Calculated properties

When grain boundary diffusion of F along the Σ3(111)[1-10] symmetric tilt boundary of fcc Rh is calculated with PBEsol (remark: the same calculation in r2SCAN missed its lab check), the migration barrier of the F_Rh–V_Rh complex in the [1-10] direction is 1.89 eV, the migration barrier of the F_Rh–V_Rh complex in the [11-2] direction is 1.89 eV, the fluorine interstitial migration energy in the [1-10] direction is 0.76 eV and the fluorine interstitial migration energy in the [11-2] direction is 0.76 eV.